DFT results

| crystal | space group | system | theory | remark | result |
|---|---|---|---|---|---|
| Sc3Pd12Sb | P4/mmm | neutral C interstitial, 32-atom cell, from the pure elements | r2SCAN | - | defect formation energy 1.68 eV |
| Co6W7(10-11) surface | R-3m, No. 166 | 8.1 Å thin film | HSE06 | - | density of states within about 0.2 eV of the Fermi level 0.584 states/eV per atom |
| Be6SeS5 | P31m, No. 157 | - | PET-OMat-S+D3(BJ) (machine-learned potential) | - | volume 15.6 Å³ per atom |
| Ta3Nb4 | I4/mmm | - | BEEF-vdW | - | calculated band gap 0.00 eV |
| Te2SeO7 | - | Bi-on-Te substitution in a sheet, substitution level 1/8 | mBEEF | - | net spin moment of the cell 1 μB; largest spin moment on one atom 0.179 μB |
| Al4PtCo3 | P4/mmm, No. 123 | - | HISS | - | density of states within about 0.4 eV of the Fermi level 0.220 states/eV per atom |
| Al2Np | Fd-3m, No. 227 | Ta-on-Np substitution, substitution level 1/8 | LDA | - | density of states within about 0.4 eV of the Fermi level 1.832 states/eV per atom; spin polarisation near the Fermi level 59.47 %; net spin moment of the cell 27.18 μB; largest spin moment on one atom 3.609 μB |
| MgCu5 | - | (110) film, about 10 Å thick ({311} on the underlying cubic axes), with Pd for the outermost Cu | r2SCAN | doubtful | density of states within about 0.2 eV of the Fermi level 0.338 states/eV per atom |
| antiperovskite Ca3GeN | - | Si-on-Ge substitution, substitution level 1/8 | HSE06 | - | density of states within about 0.4 eV of the Fermi level 0.550 states/eV per atom |
| La6LuYO2 | Pmma, No. 51 | - | r2SCAN | - | lattice constant a 7.325 Å; lattice constant b 5.175 Å; lattice constant c 14.64 Å; density 6.759 g/cm³; mean distance to the nearest neighbour 2.799 Å; mean distance from Y to its 12 nearest neighbours 3.668 Å |
| OsLaRb2O6 | Fm-3m, No. 225 | Zr-on-La substitution, substitution level 1/4 | AM05 | - | density of states within about 0.4 eV of the Fermi level 0.477 states/eV per atom |
| HfI4 | P-1 | neutral H interstitial, 30-atom cell, Hf-rich | MACE-MPA-0+D3(BJ) (machine-learned potential) | - | defect formation energy 0.83 eV |
| TiBaO3 | Pm, No. 6 | neutral O vacancy (next to 2 Ti), relative to the pure elements, supercell of 30 atoms | r2SCAN | doubtful: the cell, or its vacuum, may be too small for this result | defect formation energy 5.95 eV |
| TlCoBiCl6 | P312 | Br substituting for Cl, 1 in 18 | HSE06 | - | lattice constant a 6.794 Å; lattice constant c 7.141 Å; mean distance from the doped site to its 2 nearest neighbours 2.751 Å; change in volume per atom 0.567 % |
| In2Ag3Au3 | Pmmm, No. 47 | - | HISS | - | density of states within about 0.4 eV of the Fermi level 0.224 states/eV per atom |
| Sn6InCu3Au2(11-20) surface | R-3, No. 148 | 3.7 Å thin film | PBEsol | - | calculated band gap 0.00 eV |
| V2Bi4O11 | P-1, No. 2 | neutral vanadium-on-Bi antisite defect (site 2 of 2), supercell of 34 atoms | r2SCAN | - | net spin moment of the cell 2 μB |
| Ni2RhIr(100) surface | I-4m2, No. 119 | 5.4 Å thin film | r2SCAN | - | mean distance to the nearest neighbour 2.511 Å; distance between the film's outermost nuclei 3.536 Å; shortest distance between two atoms 2.496 Å |
| Sr2PtAuN | P4/mmm | neutral Au-on-Sr antisite, 30-atom cell, from the pure elements | SCAN+rVV10 | doubtful: it includes the strain energy of another functional's geometry | defect formation energy 3.47 eV |
| GaPTe2Se2 | P1, No. 1 | - | r2SCAN | - | mean electron mass 0.64 electron masses |
| La6CuSe5 | C2/m | neutral Se vacancy (site 1 of 3), 36-atom cell, from the pure elements | SevenNet-l3i5 (machine-learned potential) | - | defect formation energy 4.56 eV |
| Pt5S4Se6 | P-3m1, No. 164 | neutral S interstitial, relative to the pure elements, supercell of 45 atoms | PET-MAD-S 1.6+D3(BJ) (machine-learned potential) | - | defect formation energy 1.51 eV |
| delafossite CuAlO2 | R-3m | In substituting for Cu, 1 in 7 | PBEsol | - | substitution energy 0.75 eV |
| BaScCuSe3 | P21/m | - | AM05 | doubtful: it includes the strain energy of another functional's geometry | energy of formation -1.55 eV per atom |